Simulation summary

amorphous In-Ga-Zn oxide (In:Ga:Zn = 5:1:6), O atom (bonded to 1 In and 2 Zn; 3.46 Å from the defect) at an O vacancy holding one H (charge -1; as H on metal; the missing O was bonded to 3 In; nearest metals In at 1.9 Å, In at 2.2 Å, In at 2.4 Å, In at 2.5 Å and Ga at 3.6 Å); r2SCAN meta-GGA (remark: not checked against measurements; a learned potential made the glass; it may ionize in a larger cell; metals trap two of the electrons, and in HSE06 such forms are almost never as stable as charge +1; includes a lasting rearrangement of the glass; without the cell's charged background, about 0.2 eV higher per unit of positive charge; with the core hole its sign may differ); initial-state contribution to the O 1s binding energy shift from the average over O atoms in the defect-free film -0.21 eV; ΔEB(O 1s, initial state) with respect to the same site in the defect-free cell 0.17 eV
a-InGaZnO₄ (cooling rate 270 K/ps), O atom (bonded to 2 In and 1 Zn; to 2 In and 2 Zn without the defect; 3.19 Å from the defect) at interstitial H (charge -1; as H on metal; nearest metals Zn at 1.6 Å, In at 1.8 Å, Zn at 3.0 Å, Ga at 3.2 Å and In at 3.3 Å); r2SCAN meta-GGA (remark: not checked against measurements; a learned potential made the glass; usually not the lowest form at this charge; includes a lasting rearrangement of the glass; without the cell's charged background, about 0.2 eV higher per unit of positive charge; with the core hole its sign may differ); initial-state contribution to the O 1s binding energy shift from the average over O atoms in the defect-free film -0.52 eV; ΔEB(O 1s, initial state) with respect to the same site in the defect-free cell -0.03 eV
amorphous In-Ga mixed oxide with a molar In-to-Ga ratio of 1:2, O atom (bonded to 2 In and 2 Ga; 3.38 Å from the defect) at an O vacancy (charge 0; the missing O was bonded to 1 In and 3 Ga; nearest metals In at 1.8 Å, Ga at 1.9 Å, Ga at 2.3 Å, Ga at 2.3 Å and Ga at 3.2 Å); r2SCAN meta-GGA (remark: not checked against measurements; a learned potential made the glass; with the core hole its sign may differ); initial-state contribution to the O 1s binding energy shift from the average over O atoms in the defect-free film 0.37 eV; ΔEB(O 1s, initial state) with respect to the same site in the defect-free cell 0.15 eV
amorphous InGaZnO_x (In/Ga/Zn molar ratio 3/2/1), O atom (bonded to 2 In and 1 Ga; 2.14 Å from the defect) at an O vacancy (charge 0; the missing O was bonded to 3 In and 1 Ga; nearest metals Ga at 1.4 Å, In at 1.8 Å, In at 2.3 Å, In at 2.9 Å and Ga at 3.7 Å); r2SCAN meta-GGA (remark: not checked against measurements; a learned potential made the glass; the structure isn't a minimum in HSE06; with the core hole its sign may differ); initial-state contribution to the O 1s binding energy shift from the average over O atoms in the defect-free film 0.24 eV; ΔEB(O 1s, initial state) with respect to the same site in the defect-free cell 0.11 eV
amorphous InGaZnO_x (In/Ga/Zn molar ratio 2/1/1), O atom (bonded to 1 In, 2 Ga and 1 Zn; 2.48 Å from the defect) at interstitial H (charge -1; as H on metal; nearest metals Ga at 1.7 Å, Ga at 1.7 Å, Ga at 2.8 Å, Ga at 3.1 Å and Zn at 3.3 Å); r2SCAN meta-GGA (remark: not checked against measurements; a learned potential made the glass; usually not the lowest form at this charge; without the cell's charged background, about 0.2 eV higher per unit of positive charge; with the core hole its sign may differ); initial-state contribution to the O 1s binding energy shift from the average over O atoms in the defect-free film 0.30 eV; ΔEB(O 1s, initial state) with respect to the same site in the defect-free cell -0.06 eV
amorphous InGaZnO_x (In/Ga/Zn molar ratio 3/1/1), O atom (bonded to 2 In, 1 Ga and 1 Zn; 3.16 Å from the defect) at interstitial H (charge -1; as a hydroxyl; nearest metals Zn at 2.3 Å, Zn at 2.4 Å, Ga at 2.5 Å, Ga at 2.6 Å and In at 2.6 Å); r2SCAN meta-GGA (remark: not checked against measurements; a learned potential made the glass; it may ionize in a larger cell; metals trap two of the electrons, and in HSE06 such forms are almost never as stable as charge +1; without the cell's charged background, about 0.2 eV higher per unit of positive charge; with the core hole its sign may differ); initial-state contribution to the O 1s binding energy shift from the average over O atoms in the defect-free film 0.29 eV; ΔEB(O 1s, initial state) with respect to the same site in the defect-free cell 0.02 eV
amorphous InGaZnO_x (In/Ga/Zn molar ratio 1/1/4), O atom (bonded to 1 In, 1 Ga and 2 Zn; to 1 In, 1 Ga and 1 Zn without the defect; 2.76 Å from the defect) at interstitial H (charge -1; as H on metal; nearest metals Zn at 1.7 Å, In at 2.0 Å, Zn at 2.4 Å, Zn at 3.1 Å and Ga at 3.3 Å); r2SCAN meta-GGA (remark: not checked against measurements; a learned potential made the glass; usually not the lowest form at this charge; without the cell's charged background, about 0.2 eV higher per unit of positive charge; with the core hole its sign may differ); initial-state contribution to the O 1s binding energy shift from the average over O atoms in the defect-free film 0.09 eV; ΔEB(O 1s, initial state) with respect to the same site in the defect-free cell -0.02 eV
amorphous InGaZnO_x (In/Ga/Zn molar ratio 10/1/1), O atom (bonded to 3 In and 1 Ga; 3.03 Å from the defect) at interstitial H (charge -1; as H on metal; nearest metals In at 1.9 Å, In at 2.2 Å, In at 2.6 Å, In at 3.2 Å and In at 3.3 Å); r2SCAN meta-GGA (remark: not checked against measurements; a learned potential made the glass; usually not the lowest form at this charge; without the cell's charged background, about 0.2 eV higher per unit of positive charge; with the core hole its sign may differ); initial-state contribution to the O 1s binding energy shift from the average over O atoms in the defect-free film 0.11 eV; ΔEB(O 1s, initial state) with respect to the same site in the defect-free cell -0.07 eV
amorphous InGaZnO_x (In/Ga/Zn molar ratio 3/1/2), O atom (bonded to 2 In and 1 Ga; 3.08 Å from the defect) at an O vacancy (charge +2; the missing O was bonded to 4 In; nearest metals In at 2.0 Å, In at 2.3 Å, In at 2.4 Å, In at 2.4 Å and Ga at 3.3 Å); r2SCAN meta-GGA (remark: not checked against measurements; a learned potential made the glass; includes a lasting rearrangement of the glass; without the cell's charged background, about 0.2 eV higher per unit of positive charge; with the core hole its sign may differ); initial-state contribution to the O 1s binding energy shift from the average over O atoms in the defect-free film 0.13 eV; ΔEB(O 1s, initial state) with respect to the same site in the defect-free cell 0.04 eV
amorphous InGaZnO_x (In/Ga/Zn molar ratio 1/3/2), O atom (bonded to 3 Ga and 1 Zn; 3.21 Å from the defect) at interstitial H (charge +1; as a hydroxyl; nearest metals Zn at 2.4 Å, Zn at 2.5 Å, In at 2.6 Å, Ga at 2.6 Å and In at 2.7 Å); r2SCAN meta-GGA (remark: not checked against measurements; a learned potential made the glass; without the cell's charged background, about 0.2 eV higher per unit of positive charge; with the core hole its sign may differ); initial-state contribution to the O 1s binding energy shift from the average over O atoms in the defect-free film 0.73 eV; ΔEB(O 1s, initial state) with respect to the same site in the defect-free cell 0.18 eV
In₂O₃ in the amorphous phase, O atom (bonded to 3 In; 3.81 Å from the defect) at an O vacancy holding one H (charge +1; as H on metal; the missing O was bonded to 4 In; nearest metals In at 2.0 Å, In at 2.5 Å, In at 2.6 Å, In at 3.0 Å and In at 3.7 Å); r2SCAN meta-GGA (remark: not checked against measurements; a learned potential made the glass; without the cell's charged background, about 0.2 eV higher per unit of positive charge; with the core hole its sign may differ); initial-state contribution to the O 1s binding energy shift from the average over O atoms in the defect-free film 0.14 eV; ΔEB(O 1s, initial state) with respect to the same site in the defect-free cell 0.07 eV
amorphous InGaZnO_x (In/Ga/Zn molar ratio 1/2/1), O atom (neighbours Ga at 1.86 Å (which has 5 O), Zn at 1.95 Å (4 O), In at 2.08 Å (5 O); 3.62 Å from the defect) at an O vacancy holding one H (charge -1; as H on metal; the missing O was bonded to 1 In, 2 Ga and 1 Zn; nearest metals Zn at 1.8 Å, In at 2.2 Å, Ga at 2.4 Å, Ga at 3.1 Å and Zn at 3.4 Å); r2SCAN meta-GGA (remark: not checked against measurements; a learned potential made the glass; it may ionize in a larger cell; metals trap two of the electrons, and in HSE06 such forms are almost never as stable as charge +1; without the cell's charged background, about 0.2 eV higher per unit of positive charge; with the core hole its sign may differ); initial-state contribution to the O 1s binding energy shift from the average over O atoms in the defect-free film -0.73 eV; ΔEB(O 1s, initial state) with respect to the same site in the defect-free cell -0.74 eV
amorphous Ga-Zn mixed oxide with a molar Ga-to-Zn ratio of 2:1, O atom (bonded to 3 Ga and 1 Zn; to 3 Ga without the defect; 2.61 Å from the defect) at an O vacancy holding one H (charge +1; as H on metal; the missing O was bonded to 2 Ga and 1 Zn; nearest metals Ga at 1.8 Å, Zn at 2.0 Å, Ga at 2.5 Å, Zn at 3.1 Å and Ga at 3.3 Å); r2SCAN meta-GGA (remark: not checked against measurements; a learned potential made the glass; without the cell's charged background, about 0.2 eV higher per unit of positive charge; with the core hole its sign may differ); initial-state contribution to the O 1s binding energy shift from the average over O atoms in the defect-free film 0.96 eV; ΔEB(O 1s, initial state) with respect to the same site in the defect-free cell 0.06 eV
amorphous In-Ga oxide (In:Ga = 3:1), O atom (neighbours In at 2.09 Å (which has 6 O), In at 2.09 Å (6 O), In at 2.19 Å (6 O); 2.58 Å from the defect) at interstitial H (charge -1; as H on metal; nearest metals Ga at 1.5 Å, In at 2.3 Å, In at 2.5 Å, In at 3.3 Å and Ga at 3.4 Å); r2SCAN meta-GGA (remark: not checked against measurements; a learned potential made the glass; usually not the lowest form at this charge; includes a lasting rearrangement of the glass; without the cell's charged background, about 0.2 eV higher per unit of positive charge; with the core hole its sign may differ); initial-state contribution to the O 1s binding energy shift from the average over O atoms in the defect-free film -0.74 eV; ΔEB(O 1s, initial state) with respect to the same site in the defect-free cell -0.50 eV
amorphous InGaZnO_x (In/Ga/Zn molar ratio 5/1/3), O atom (bonded to 1 In, 1 Ga and 1 Zn; 2.62 Å from the defect) at an O vacancy holding one H (charge -1; as H on metal; the missing O was bonded to 2 In, 1 Ga and 1 Zn; nearest metals Ga at 2.0 Å, In at 2.2 Å, In at 2.2 Å, Zn at 2.3 Å and In at 3.4 Å); r2SCAN meta-GGA (remark: not checked against measurements; a learned potential made the glass; it may ionize in a larger cell; metals trap two of the electrons, and in HSE06 such forms are almost never as stable as charge +1; without the cell's charged background, about 0.2 eV higher per unit of positive charge; with the core hole its sign may differ); initial-state contribution to the O 1s binding energy shift from the average over O atoms in the defect-free film -0.20 eV; ΔEB(O 1s, initial state) with respect to the same site in the defect-free cell -0.21 eV
Ga₂O₃ in the amorphous phase, O atom (bonded to 3 Ga; 2.99 Å from the defect) at interstitial H (charge +1; as a hydroxyl; nearest metals Ga at 2.4 Å, Ga at 2.5 Å, Ga at 2.7 Å, Ga at 3.1 Å and Ga at 3.3 Å); r2SCAN meta-GGA (remark: not checked against measurements; a learned potential made the glass; includes a lasting rearrangement of the glass; without the cell's charged background, about 0.2 eV higher per unit of positive charge; with the core hole its sign may differ); initial-state contribution to the O 1s binding energy shift from the average over O atoms in the defect-free film 0.10 eV; ΔEB(O 1s, initial state) with respect to the same site in the defect-free cell -0.01 eV
amorphous InGaZnO_x (In/Ga/Zn molar ratio 1/1/2), O atom (bonded to 1 In and 2 Zn; 3.21 Å from the defect) at an O vacancy holding one H (charge +1; as H on metal; the missing O was bonded to 1 In, 1 Ga and 2 Zn; nearest metals Zn at 2.0 Å, Zn at 2.0 Å, In at 2.2 Å, Ga at 2.5 Å and Zn at 3.4 Å); r2SCAN meta-GGA (remark: not checked against measurements; a learned potential made the glass; without the cell's charged background, about 0.2 eV higher per unit of positive charge; with the core hole its sign may differ); initial-state contribution to the O 1s binding energy shift from the average over O atoms in the defect-free film -0.67 eV; ΔEB(O 1s, initial state) with respect to the same site in the defect-free cell 0.09 eV
amorphous InGaZnO_x (In/Ga/Zn molar ratio 4/2/3), O atom (bonded to 3 In; 2.69 Å from the defect) at interstitial H (charge -1; as a hydroxyl; nearest metals In at 2.6 Å, In at 2.8 Å, Zn at 2.8 Å, In at 2.9 Å and Zn at 3.0 Å); r2SCAN meta-GGA (remark: not checked against measurements; a learned potential made the glass; it may ionize in a larger cell; metals trap two of the electrons, and in HSE06 such forms are almost never as stable as charge +1; without the cell's charged background, about 0.2 eV higher per unit of positive charge; with the core hole its sign may differ); initial-state contribution to the O 1s binding energy shift from the average over O atoms in the defect-free film -0.55 eV; ΔEB(O 1s, initial state) with respect to the same site in the defect-free cell -0.10 eV